First-principles data

[PBEsol] Al2BAs3 (space group P3m1), neutral Al vacancy (site 1 of 2), 24-atom cell: average outward movement of the atoms coordinating the defect site = -0.287 Å, largest displacement of a host atom = 0.324 Å
[r2SCAN] rhombohedral C2TaZr (space group R-3m, rhombohedral), neutral v_Ta, simulation box of 28 atoms: average outward movement of the atoms coordinating the defect site = 0.121 Å, largest displacement of a host atom = 0.130 Å